Simulation summary

Task: estimate the r²SCAN+U result for Na2Ba6Mn2Ta2O17 (P-3m1).
Answer: O 2p orbital occupancy per atom 5.1 and normalized first moment of the occupied O 2p projected density of states about the VBM -2.27 eV

Task: estimate the r²SCAN result for RbAcCr2O8 (P-3m1).
Answer: electron effective mass m* 3.30 m_0

Q: What does r²SCAN give for Sr2BN2H (Pnma)?
A: The heat of formation is -1.1 eV per atom.

Q: What does r²SCAN give for Sc6CoAg2 (Amm2)?
A: The ω_p is 1.82 eV, the Fermi-surface rms average of v_F is 1.70 ×10⁵ m/s, the ρ·λ is 28.4 ×10⁻¹⁶ Ω m², the ħω_p,min is 1.61 eV, the largest intraband plasma frequency is 1.99 eV and the resistivity–mean free path product along the best axis is 24.6 ×10⁻¹⁶ Ω m².

Q: What does r²SCAN give for Y2AlSn2 (Immm)?
A: The EFG V_zz (Y) is -2.42 ×10²¹ V/m², the Y-site field-gradient asymmetry parameter is 0.49, the EFG V_zz (Al) is 2.06 ×10²¹ V/m², the Al-site field-gradient asymmetry parameter is 0.92, the magnitude of C_Q(Al) is 7.32 MHz and the highest nuclear quadrupole resonance frequency of aluminum is 1.96 MHz.

Task: estimate the r²SCAN result for Ba2ZnIn2 (C2/m).
Answer: 5d-projected local density of states at the Fermi level per eV per barium atom 0.71, 3d-projected local density of states at the Fermi level per eV per zinc atom 0.009, 5s-projected local density of states at the Fermi level per eV per indium atom 0.022 and 5p-projected local density of states at the Fermi level per eV per indium atom 0.82

Task: estimate the r²SCAN result for Tm3Cu4Sn4 (Immm).
Answer: Fermi-level DOS including spin-orbit effects 0.19 per eV per atom

Task: estimate the r²SCAN+rVV10 result for C24H24N6O8S2Zn (P-1).
Answer: B_0 29 GPa

Task: estimate the r²SCAN+rVV10 result for TlIn2GaCl4 (P2/m).
Answer: mean atomic volume 31 Å^3/atom

Task: estimate the r²SCAN+rVV10 result for CdCN3H6Br3 (C2/c).
Answer: electron effective mass m* 0.48 m_0

Task: estimate the r²SCAN result for Fe2IrGe (F-43m).
Answer: C11 228 GPa, C12 193 GPa and C44 107 GPa

Q: What does r²SCAN+U+rVV10 give for Tl2MnI2Br2 (C2/m)?
A: The heat of formation is -0.9 eV per atom.

Task: estimate the r²SCAN result for CaSc5In6 (Immm).
Answer: interband ε_2 at 0.5 eV 20, interband ε_2 at 0.75 eV 28, interband ε_2 at 1 eV 40, interband ε_2 at 1.25 eV 35, interband ε_2 at 1.5 eV 28 and interband ε_2 at 2 eV 20

Task: estimate the r²SCAN result for YRu3B2 (P6/mmm).
Answer: ω_p 4.46 eV, Fermi-surface rms average of v_F 4.12 ×10⁵ m/s, ρ·λ 11.3 ×10⁻¹⁶ Ω m², ħω_p,min 3.90 eV, largest intraband plasma frequency 5.41 eV and resistivity–mean free path product along the best axis 8.79 ×10⁻¹⁶ Ω m²

Task: estimate the r²SCAN+rVV10 result for RbFeSe2 (C2/c).
Answer: effective electron mass at 2° to the c direction 2.2 m_0, m_n* at 2° to the bc-plane normal 9.3 m_0 and m_e* along b 12 m_0

Task: estimate the r²SCAN result for Sr4Rh3Zn (Pmm2).
Answer: resistivity–mean free path product along the worst axis 101 ×10⁻¹⁶ Ω m²

Task: estimate the r²SCAN+U result for CsVP2O7 (P21/c).
Answer: electron effective mass m* 9.10 m_0

Q: What does r²SCAN give for Ta4SnC2P (P-6m2) (remark: metallic, and in good metals electrons carry most of the heat)?
A: The Wiedemann–Franz estimate of κ_e at T = 300 K is 29 W m-1 K-1, the ratio of bulk modulus to shear modulus is 2.01, the P-wave velocity V_P is 5.25 km/s, the transverse sound velocity is 2.87 km/s, the average elastic wave velocity v_m is 3.20 km/s, the θ_D is 390 K and the amorphous limit of the lattice thermal conductivity is 1.0 W m-1 K-1.

Task: estimate the r²SCAN+rVV10 result for TlSbP2Se6 (P21).
Answer: C46 2.9 GPa

Q: What does r²SCAN+rVV10 shifted to the HSE06 gap give for Rb2TcBr4Cl2 (I4/mmm)?
A: The n(0) is 2.01, the electronic part of the relative permittivity (ε_el) is 4.03, the optical constant n at 589 nm is 2.14, the long-wavelength Δn is 0.101, the double refraction for 589 nm light is 0.155 and the direct absorption onset at α = 1 μm⁻¹ is 2.95 eV.

Task: estimate the r²SCAN result for Pt5Be4Zn (P4/mmm).
Answer: heat of formation -0.8 eV per atom

Task: estimate the r²SCAN result for SrYAu2Ge2 (P-3m1).
Answer: resistivity–mean free path product along the worst axis 47.5 ×10⁻¹⁶ Ω m²

Task: estimate the r²SCAN result for Hf2PdZn3 (Fmmm).
Answer: Hf 5d orbital occupancy per atom 3.4, occupied Hf 5d band center relative to the Fermi level -2.29 eV, Pd 4d orbital occupancy per atom 9.3, occupied Pd 4d band center relative to the Fermi level -3.67 eV, Zn 3d orbital occupancy per atom 9.9 and occupied Zn 3d band center relative to the Fermi level -7.45 eV

Task: estimate the r²SCAN result for BaPt2Ge2 (Cmcm).
Answer: mean Bader charge on barium atoms 1.37 e, mean Bader charge on platinum atoms -0.87 e and mean Bader charge on germanium atoms 0.18 e

Q: What does r²SCAN give for LaY3Pt8 (P3m1)?
A: The La 5d orbital occupancy per atom is 2.3, the occupied La 5d band center relative to the Fermi level is -3.23 eV, the La 4f orbital occupancy per atom is 0.2, the occupied La 4f band center relative to the Fermi level is -2.49 eV, the Y 4d orbital occupancy per atom is 2.0 and the occupied Y 4d band center relative to the Fermi level is -3.08 eV.

Task: estimate the r²SCAN result for TaRuPdPt (Pmmm).
Answer: theoretical energy band gap 0.0 eV

Task: estimate the r²SCAN result for Sc4GaGeN (Cmcm).
Answer: CIE L* 72, a* (CIELAB colour) 3, CIELAB yellow-blue coordinate b* 2 and chroma in the CIE L*a*b* colour space 4

Task: estimate the r²SCAN result for AcH2F6 (C2/m).
Answer: mean atomic volume 13 Å^3/atom

Q: What does r²SCAN give for Pt7Cu4 (P1)?
A: The mean atomic volume is 14 Å^3/atom.

Q: What does r²SCAN give for RbTlF2 (Pmc21)?
A: The energy above the convex hull is 17 meV per atom, the cohesive energy is 3.51 eV per atom, the D_calc is 6.16 g cm⁻³ and the energy of formation including the spin-orbit interaction is -2.317 eV per atom.

Q: What does r²SCAN give for CsTm2Cu3Se5 (Cmcm)?
A: The Cs 5p orbital occupancy per atom is 6.0, the normalized first moment of the occupied Cs 5p projected density of states about the VBM is -8.67 eV, the Tm 5d orbital occupancy per atom is 2.0, the Cu 3d orbital occupancy per atom is 9.8, the normalized first moment of the occupied Cu 3d projected density of states about the VBM is -1.94 eV and the Se 4p orbital occupancy per atom is 4.8.

Task: estimate the r²SCAN result for TiTa3Nb (C2/m).
Answer: net magnetic moment μ 0.1 Bohr magnetons per atom